Computed values

InBr (space group Cmcm), +1% uniaxial strain along [100] by rev-vdW-DF2 → longest distance from In to its first shell of neighbours 3.874 Å, mean transverse strain -0.392 %
Fe3Co6InAl2 (space group Immm), -3.6% biaxial strain in the (001) plane by PBEsol → longest distance from In to its first shell of neighbours 2.846 Å, strain normal to the (001) plane 2.496 %
ordered Sc0.625Al0.125In0.25N (space group #3), -1.5% isotropic strain within the (001) plane by PBEsol → longest distance from In to its first shell of neighbours 2.396 Å, strain normal to the (001) plane 0.716 %
ordered Ga1.5In0.5O3 (space group #8), at 2.5 GPa by PBE → longest distance from In to its first shell of neighbours 2.205 Å, change in volume -1.708 %